Computed values

[As(C2H3O2)2(OH)] species in an aqueous medium, trigonal pyramidal, singlet, ligand bound by 2 carboxyl O; ligand, in any protonation state: acetate
functional: ωB97M-V/SMD//B3LYP-D4 with no outer waters
smallest As–O_carboxyl WBI: 0.64
largest Wiberg bond index between As and a carboxyl O of the ligand: 0.68
As–OH Wiberg bond index: 0.87